DFT results

Within r2SCAN, W at the coincidence boundary between Ir (111) and hexagonal wurtzite AlN (000-1) terminated by N (most stable site, one solute atom per 0.77 nm², matched at 4:3 surface cells, rotated by 30°, AlN strained by 1% and 1%) (remark: an idealized interface, with no sites tried inside the AlN) is found to have a closest W-Ir separation at the solute atom of 2.62 Å, a net Bader charge of the W solute of 1.38 e, a m_Hirshfeld of the W solute of 0.00 Bohr magnetons and a Voronoi volume of the W solute of 13.9 Å3.